Calculated properties

| formula | symmetry | case | method | result | lab value |
|---|---|---|---|---|---|
| barium palladium gallium oxide (Ba2PdGaO2) | P4/nmm, #129 | (111) face | r²SCAN | γ_surf 0.6 J/m² | - |
| AlBCuN4P | I-4, #82 | - | r²SCAN | bulk modulus B 269 GPa | - |
| CuInSiSe4 | I-4 | - | r2SCAN+rVV10 | mean atomic volume 25 Å³/atom | - |
| inverse spinel CoFe2O4 | P4122, #91 | - | r2SCAN+U | maximum local magnetic moment 3.94 Bohr magnetons; μ0M 0.47 T; energy advantage of parallel spin alignment over the best alternative arrangement -207 meV per magnetic atom | CoFe2O4 (spinel, Fd-3m): saturation magnetisation 0.53 T (300 K) |
| O7Si2Te | Pa-3, #205 | - | r²SCAN | magnetization M 0.0 μB per atom | - |
| Li3Ni13O32Si2Zn14 | C2/m, #12 | - | r2SCAN+U | heat of formation -1.6 eV atom⁻¹ | - |
| Co4GeP3 | P21/m, #11 | (001) face | r²SCAN | r2SCAN energy change on adsorption of H2 without dissociation -0.20 eV | - |
| intermetallic TmZrGa4 | Imm2, #44 | - | r²SCAN | crystallographic density Dx 8.17 g/cm^3; energy relative to the most stable decomposition products 26 meV atom⁻¹; electronic DOS g(EF) 0.35 per eV per atom | - |